Calculated properties

clean In0.5Ga0.5As(110) surface, reaction PH3(g) → PH2* + H* (dissociative adsorption; PH2 goes to the Ga atom and H to the As atom) at two bonded surface atoms (bare Ga and bare As), cell cross-section 1.46 nm² parallel to the surface / r2SCAN+rVV10 (remark: one random arrangement of the alloy) / P-Ga distance at the transition state (a bond that the reaction forms) 2.37 Å / H-As distance at the transition state (a bond that the reaction forms) 1.73 Å / P-H distance at the transition state (a bond that the reaction breaks) 1.84 Å / lower bound on the transition state's imaginary frequency 850 cm-1
clean Al0.5Ga0.5As(110) surface, reaction PH3(g) → PH2* + H* (dissociative adsorption; PH2 goes to the Ga atom and H to the As atom) at two bonded surface atoms (bare Ga and bare As), cell cross-section 1.36 nm² parallel to the surface / r2SCAN+rVV10 (remark: one random arrangement of the alloy) / P-Ga distance at the transition state (a bond that the reaction forms) 2.37 Å / H-As distance at the transition state (a bond that the reaction forms) 1.74 Å / P-H distance at the transition state (a bond that the reaction breaks) 1.83 Å / lower bound on the transition state's imaginary frequency 861 cm-1